Computed values

An O atom (bonded to 3 In and 1 Zn; 3.71 Å from the defect) at interstitial H (charge -1; as H on metal; nearest metals In at 1.8 Å, In at 2.1 Å, Zn at 2.9 Å, In at 3.4 Å and In at 3.5 Å) in low-density a-InGaZnO4 model with ρ = 5.53 g·cm⁻³ was studied in r2SCAN (remark: such values missed their lab check; a learned potential made the glass; usually not the lowest form at this charge), where its NQCC C_Q for ¹⁷O equals 2.74 MHz and its quadrupolar asymmetry parameter ηQ equals 0.55.
The reaction aniline → NHPh* + H* (by N-H scission, opening one of the surface's Si-O bonds) on amorphous SiO2 with 4.1 Si-CH3 per nm² (1.45 nm² cell) was studied in r2SCAN+rVV10 (remark: not checked against measurements; may include the release of crowding strain; one patch of a glass that a learned potential made; the slab may have a lower form), where its ΔEr for forming the adsorbed products from the non-interacting reactants equals -0.45 eV.